DFT results

formula, case, functional, remark, NQCC C_Q for ²H [MHz], EFG asymmetry parameter η
glassy InGaZnO4, "H atom (neighbours Zn at 1.67 Å (which has 3 O), Zn at 1.68 Å (3 O); nearest O at 2.61 and 2.72 Å) at interstitial H (charge -1; as H on metal; nearest metals Zn at 1.7 Å, Zn at 1.7 Å, In at 2.6 Å, Ga at 3.3 Å and Zn at 3.3 Å)", LAK on r2SCAN geometries, "such values missed their lab check, which had only other elements; a learned potential made the glass; usually not the lowest form at this charge", 0.071, 0.23
"amorphous mixed oxide of indium, gallium and zinc in the atomic proportions 3:1:1", "H atom (neighbours In at 1.75 Å (which has 4 O), Ga at 1.83 Å (4 O); nearest O at 2.38 and 2.44 Å) at an O vacancy holding two H (charge 0; as two H on metals; the missing O was bonded to 1 In and 3 Zn; nearest metals Zn at 1.9 Å, Zn at 2.1 Å, In at 2.1 Å, Zn at 2.8 Å and Zn at 3.3 Å)", r2SCAN, "such values missed their lab check, which had only other elements; a learned potential made the glass", 0.076, 0.16